With DFT-PBE, we obtain for C substituting for N (site 4 of 7) in Y3Sc4N7 in R3m (14.3% C) a lattice constant a of 3.321 Å, a lattice constant c of 57.58 Å, a mean distance from the doped site to its 6 nearest neighbours of 2.431 Å and a change in volume per atom of 1.584 %.
With DFT-PBE, we obtain for the indium aluminum nitride InAl₂N₃ in Cm, no. 8 a mean distance from Al to its 4 nearest neighbours of 1.926 Å.
Calculations on As incorporated on the Se sublattice (AsSe) in rock-salt lead(II) selenide (substitution level 1/16) with DFT-PBEsol yield a substitution energy of 1.58 eV.
With DFT (LDA), we obtain for a (112̄0)-oriented surface of ordered Cd₀.₇₅Zn₀.₂₅Se in P3m1, no. 156 (film thickness 6.3 Å) (remark: doubtful: it includes the strain energy of another functional's geometry) a surface energy of 0.40 J/m².
With r2SCAN+D3(BJ), we obtain for the yttrium indium oxide Y₃InO₆ in Pc, no. 7 an energy of mixing from In2O3 and Y2O3 in the Pbcn structure of 9.707 meV/atom.
With vdW-DF-C09, we obtain for an atomically thin sheet of CrOCl (chromium(III) oxychloride) in Pmmn, no. 59 (1-layer-thick film) a mean electron mass of 0.89 electron masses.
With PET-OMat-S (machine-learned potential), we obtain for a neutral S vacancy (VS) in SnPbSSe in R3m, no. 160 (supercell size: 28 atoms, reference: pure elements) a defect formation energy of 1.91 eV.
Calculations on an atomically thin sheet of ordered In₀.₅Ga₀.₅Se₀.₅Te₀.₅ in R3m, no. 160 (1-layer-thick film) with PBE+D3(BJ) yield a cleavage energy of 0.32 J/m².
Calculations on Se incorporated on the Br sublattice (SeBr) in a sheet of AuBr (gold monobromide) (substitution level 1/18) with DFT (LDA) (remark: doubtful: the moment doesn't fit the electron count, so bands are partly filled on this k-mesh) yield a theoretical widest gap near the Fermi level of 1.919 eV and a theoretical gap between filled and empty levels of 0.000 eV.
Calculations on ordered In₀.₄Ga₀.₄Al₀.₂As in R3m, no. 160 with DFT (LDA) (remark: doubtful: it includes the strain energy of another functional's geometry) yield an energy of formation of -0.29 eV per atom.
In the lab, Au (fcc, Fm-3m) shows a work function of 5.22 eV (single crystal, (100) face). Calculations on a (100)-oriented surface of Au (gold) in I4/mmm, no. 139 (film thickness 5.1 Å) with DFT (LDA) yield a work function of 5.22 eV.
Calculations on a (101̄0)-oriented surface of wurtzite magnesium telluride in P6₃mc, no. 186 (film thickness 4.0 Å) with DFT-PBEsol yield an electron affinity of 2.97 eV.
With PET-MAD-S 1.6 (machine-learned potential), we obtain for ordered Ga₀.₅Al₀.₅Sb₀.₂₅As₀.₇₅ in R3m, no. 160 (remark: doubtful: the cell is unstable against strain in DFT) a shear modulus (Hill average) of 36.84 GPa, a Young's modulus (Hill average) of 92.30 GPa, an elastic constant C11 of 116.9 GPa, an elastic constant C12 of 38.32 GPa, an elastic constant C13 of 30.25 GPa and an elastic constant C33 of 128.9 GPa.
With DFT-PBEsol, we obtain for Si2CGe in Pmm2 a density of states within about 0.4 eV of the Fermi level of 0.190 states/eV per atom.
With r2SCAN+rVV10, we obtain for a neutral Te interstitial in LaGaTe3 in P3m1 (35-atom cell, from the pure elements) (remark: doubtful: it includes the strain energy of another functional's geometry) a defect formation energy of 1.16 eV.
Calculations on the (11-20) surface of Al2CS in R3m (6.9 Å film) with DFT-PBE yield an electron affinity of 3.72 eV.
Calculations on a neutral Sn vacancy (VSn) in ordered MgSn₀.₅Si₀.₅N₂ in I4̄, no. 82 (32-atom supercell) with RPBE yield a net spin moment of the cell of 4 μB and a largest spin moment on one atom of 0.520 μB.
With DFT-r2SCAN, we obtain for a (0001)-oriented surface of hexagonal tungsten disilicide (film thickness 11.0 Å) a surface energy of 2.03 J/m².
With LDA+U, we obtain for the iron aluminum fluoride FeAl₂F₉ in P3̄m1, no. 164 a net moment of 0.42 μB per atom.
With DFT (LDA), we obtain for Br incorporated on the S sublattice (BrS) (site 2 of 7) in ordered WS₁.₇₅Te₀.₂₅ in P3m1, no. 156 (substitution level 1/21) (remark: doubtful: it includes the strain energy of another functional's geometry) a substitution energy of 1.85 eV.
With DFT-r2SCAN, we obtain for AgAlTe2 in Pm a density of states within about 0.4 eV of the Fermi level of 0.429 states/eV per atom.
Calculations on a (112̄0)-oriented surface of ordered Cd₀.₅Hg₀.₅Se in P3m1, no. 156 (film thickness 6.5 Å) with DFT-PBEsol yield a theoretical smallest direct gap of 1.360 eV.
With r2SCAN+D3(BJ), we obtain for a sheet of Bi2Sb2Se3Te3 in Cm (1 layer) a theoretical band gap of 1.00 eV.
As measured, Th2Cu (I4/mcm) has a = 7.28, c = 5.75 Å (C16). With DFT-r2SCAN, we obtain for Th2Cu in I4/mcm a lattice constant a of 7.316 Å, a lattice constant c of 5.710 Å, a density of 11.47 g/cm³, a mean distance to the nearest neighbour of 3.015 Å and a shortest distance between two atoms of 2.855 Å.
With DFT-PBEsol, we obtain for ZrNbSn4S6Se6 in P3m1 (remark: doubtful: it includes the strain energy of another functional's geometry) an energy of mixing from NbSn2S3Se3 and ZrSn2S3Se3 in the P3m1 structure of 2.878 meV/atom.
With DFT-r2SCAN, we obtain for the (11-20) surface of RbLi2H3 in P-3m1 (10.0 Å film) (remark: doubtful: it includes the strain energy of another functional's geometry) a surface energy of -0.20 J/m².
Calculations on intermetallic Cu₂Ni₃Sn₂ in C2/m, no. 12 with MACE-MPA-0 (machine-learned potential) yield a volume of 16.2 Å³ per atom.
In experiments on SnO (P4/nmm), the electron affinity is 3.8 eV (printed film about 4 nm thick, UPS). With rev-vdW-DF2, we obtain for an atomically thin sheet of alpha-stannous oxide (2L) an electron affinity of 3.55 eV.
Measurements on the (110) surface of GaP (F-43m) find an ionisation energy of 5.98 eV (single crystal, (110) face, 1x1 surface). Calculations on a (110)-oriented surface of GaP (gallium(III) phosphide) (film thickness 7.7 Å) with PBE+D3(BJ) yield an ionization potential of 5.37 eV.
With DFT (LDA), we obtain for an atomically thin sheet of Bi₂SbAsSeTe₅ in Pm, no. 6 (2L) (remark: doubtful) an electron affinity of 4.83 eV.
Calculations on Sb incorporated on the S sublattice (SbS) (site 1 of 4) in tin platinum sulfide Sn₃PtS₈ in P1̄, no. 2 (substitution level 1/16) with optB88-vdW (remark: doubtful: the moment doesn't fit the electron count, so bands are partly filled on this k-mesh) yield a theoretical widest gap near the Fermi level of 0.244 eV and a theoretical gap between filled and empty levels of 0.000 eV.
Calculations on a (110)-oriented surface of BSbO₄ in I4₁/amd, no. 141 (film thickness 8.9 Å) with DFT-r2SCAN yield an ionization potential of 8.50 eV.